We ran DFT (LDA) on V2S5 [Cmmm] and found that its magnetic moment is 0.1 μB per atom.
We ran HSE06@PBE on tetragonal AlAs3Ga2 [I-4m2, no. 119] (under uniaxial strain of +2% in the [110] direction) and found that its calculated band gap is 1.2 eV.
We ran DFT-PBE on tetragonal CdN2Ti2 [P4mm, no. 99] and found that its formation energy is -0.8 eV per atom.
We ran PET-MAD-S 1.6 (machine-learned potential) on L12 Ir3Pa (+2.4% (001) biaxial strain) and found that its energy relative to the unstrained cell is 26.13 meV/atom and its mean in-plane stress, positive in tension is 9.757 GPa.